DFT (r2SCAN) run on ordered InAs0.5P0.5(11-20) slab in P3m1, No. 156, 4.2 Å thick finished: electron affinity = 3.49 eV
DFT (r2SCAN) run on wurtzite AlN in P63mc finished: calculated band gap = 4.86 eV; vs observed: band gap = 6.2 eV (wurtzite, 300 K, direct)